Calculated properties

corundum (aluminium oxide), nearest-neighbor Y_Al–N_O pair, charge 0, spin 1/2, about C1 symmetry, nucleus: O with 3 Al at 1.81 to 1.96 Å and 1 Y at 2.06 Å, 4.22 Å from the atom with the most spin by DD-PBE0 on HSE06 geometries -> isotropic ¹⁷O hyperfine coupling a -4.18 MHz, axial ¹⁷O hyperfine coupling b (A∥ = a + 2b) -2.19 MHz, quadrupole coupling eQVzz/h of ¹⁷O 3.09 MHz, net spin on the atom (in its Voronoi cell) 0.011 electrons
monoclinic HfO2 [P21/c], Al on Hf's site next to Nb on Hf's site, charge -1, spin 1/2, about C1 symmetry, nucleus: O with 2 Hf at 2.04 to 2.11 Å and 1 Nb at 2.06 Å, 2.06 Å from the atom with the most spin by DD-PBE0 on HSE06 geometries -> isotropic ¹⁷O hyperfine coupling a 0.81 MHz, axial ¹⁷O hyperfine coupling b (A∥ = a + 2b) -3.01 MHz, quadrupole coupling eQVzz/h of ¹⁷O -1.44 MHz, net spin on the atom (in its Voronoi cell) 0.028 electrons